First-principles data

Crystal  Space group  Case  Theory  Result
SrTeO3  P21/m  -  r2SCAN+rVV10  E_form -2.15 eV atom⁻¹
protactinium nickel phosphide (Pa2Ni9P)  Immm  -  r2SCAN  net spin moment 0.00 μB per atom
intermetallic AgHg  Pmma  -  r2SCAN  incompressibility 75 GPa
InAl(PO4)2  C2/m  -  DD-r2SCANH with spin-orbit coupling  Eg^dir − Eg (DD-r2SCANH) 0.26 eV
silver gallium telluride (Ag3Ga2Te5)  Imm2  -  r2SCAN  G-modulus 13 GPa; tensile modulus 36 GPa
cobalt germanide (Co9Ge)  Cmmm  -  r2SCAN  net spin moment 1.58 μB per atom
Sc4ZrN4  C2/m  (10-2) surface  r2SCAN  E_surf 1.44 J m⁻²
intermetallic Zr2CuZn2Al  C2/m  -  PBEsol  maximum on-site magnetic moment 0.41 μ_B; magnetization 0.17 T; magnitude of the spin polarisation of the Fermi-level density of states 29 %; energy of the lowest non-ferromagnetic order relative to the ferromagnetic state 10 meV per magnetic atom
Nb2CS2  Cmmm  -  r2SCAN  E_form -0.71 eV atom⁻¹
lithium niobium oxide (Li7Nb9O18)  P-62m  -  r2SCAN  volume 10.4 Å^3/atom
CdBe4Te5  I-4  -  r2SCAN  volume 24.8 Å^3/atom
CuZn19SnGe19N40  P1  neutral Cu vacancy, Cu-rich  r2SCAN  ΔEf 2.97 eV
scandium iron silicide (ScFeSi)  Pnma  (102) surface  r2SCAN  electron work function 3.63 eV
scandium zirconium phosphide (Sc3ZrP4)  C2/m  -  r2SCAN  volume 18.6 Å^3/atom
Sr3Ca3RhPd2  Pnma  -  r2SCAN  G-modulus 15 GPa; tensile modulus 40 GPa
Au2Ge3Si2  Pmma  -  r2SCAN  density ρ 7.63 g/cc; formation energy with respect to competing phases 81 meV per atom; cohesive energy 3.90 eV atom⁻¹; total DOS at the Fermi energy 0.24 per eV per atom
Ba5SrMg2Si4O16  P3m1  -  a fit to the RPA's screening (on r2SCAN's bands)  inverse screening radius 1.41 Å⁻¹
scandium gallium nitride (ScGa3N4)  Pmn21  (210) surface  r2SCAN  ionization potential 5.18 eV
iron molybdenum nitride (FeMoN2)  P63/mmc  -  r2SCAN  volume 9.7 Å^3/atom
Y2Ir6Be  Fm-3m  -  r2SCAN  incompressibility 212 GPa
Hf5Sn2B8  P-6m2  -  r2SCAN  incompressibility 163 GPa
BiSbO3  Imma  -  r2SCAN  density ρ 7.02 g/cc; cohesive energy 4.01 eV atom⁻¹
LiAlSi2N4  Pc  -  r2SCAN+rVV10  incompressibility 193 GPa
intermetallic SmPd2Pb  Fm-3m  (111) surface  r2SCAN  E_surf 1.07 J m⁻²